Simulation summary

## CoZnIn [Pmmm, no. 47]
DFT (r2SCAN) results
volume scaling exponent of the magnetic moment: 2.47
bulk modulus (K): 91.2 GPa

## Sc6Co2In [Immm, no. 71]
DFT (r2SCAN) results
volume scaling exponent of the magnetic moment: 6.07
bulk modulus (K): 73.6 GPa

## MnFe6B2 [Immm]
DFT (r2SCAN) results
volume scaling exponent of the magnetic moment: 0.75
bulk modulus (K): 168 GPa

## YCr2Si2 [I4/mmm, no. 139]
DFT (r2SCAN) results
volume scaling exponent of the magnetic moment: 1.07
bulk modulus (K): 100 GPa

## Cr2AlB6 [P6/mmm, no. 191]
DFT (r2SCAN) results
volume scaling exponent of the magnetic moment: 1.78
bulk modulus (K): 224 GPa

## TaVGe [P4/nmm, no. 129]
DFT (r2SCAN) results
volume scaling exponent of the magnetic moment: 15.8
bulk modulus (K): 195 GPa

## Fe5Pt [P4/mmm, no. 123]
DFT (r2SCAN) results
volume scaling exponent of the magnetic moment: 0.48
bulk modulus (K): 188 GPa

## Hf3VMn8 [P3m1]
DFT (r2SCAN) results
volume scaling exponent of the magnetic moment: 1.42
bulk modulus (K): 87.8 GPa